Computed values

RbAlS2 in Ama2 by DFT (PBEsol) => lowest zone-centre optic mode frequency (negative when imaginary) 29.03 cm^-1, optical absorption threshold at 10 per micron 4.375 eV, reflectance (589 nm) 11.72 %, n at 589 nm 2.041, extinction coefficient at 589 nm 0.000, n at 193 nm 2.476
TaMo8 in I4/mmm by SevenNet-0 (machine-learned potential) => lowest zone-centre optic mode frequency (negative when imaginary) 76.51 cm^-1
FeCoNi2 in I4/mmm by PET-OMat-S (machine-learned potential) => lowest zone-centre optic mode frequency (negative when imaginary) 188.1 cm^-1
AsSeF in P63mc by r2SCAN meta-GGA => lowest zone-centre optic mode frequency (negative when imaginary) -42.46 cm^-1